tetragonal Cr-Rh-Pd compound CrRhPd₆ (No. 123) by DFT-r2SCAN -> shear modulus 67.5 GPa, elastic modulus (E) 180 GPa, Poisson's ratio σ 0.33, crystallographic density D_x 11.2 g/cm³, bulk modulus B 181 GPa, universal anisotropy index A^U 1.0
orthorhombic Ba-Mg-Au compound Ba₃Mg₄Au₄ (No. 71) by DFT-r2SCAN -> calculated band gap E_g 0.00 eV